When the (211) surface of La-Cu-Ag compound LaCu4Ag (F-43m, No. 216) is calculated with r²SCAN, the surface energy γ is 1.30 J/m2.
We ran r2SCAN+rVV10 on the N2O7S3F6 (101) surface (P1, No. 1) and found that its surface energy γ is 0.10 J/m2.
When the (100) surface of strontium tin selenide SrSnSe2 (Fd-3m, No. 227) is calculated with r2SCAN+rVV10, the surface energy γ is 0.37 J/m2.
When the (10-10) surface of Pt3Sn (P-6m2) is calculated with r²SCAN, the surface energy γ is 1.28 J/m2.
When the Zr9C6As4 (0001) surface (P-3m1, No. 164) is calculated with r²SCAN, the surface energy γ is 0.21 J/m2.
We ran r²SCAN on the (110) surface of Ir-Ga compound Ir2Ga (P2/m, No. 10) and found that its surface energy γ is 1.82 J/m2.
When the (015) surface of actinium tin germanide AcSnGe (Imma, No. 74) is calculated with r²SCAN, the surface energy γ is 0.59 J/m2.
We ran r²SCAN on the NdBN3H3 (11-22) surface (P6_3/m, No. 176) and found that its surface energy γ is 0.83 J/m2.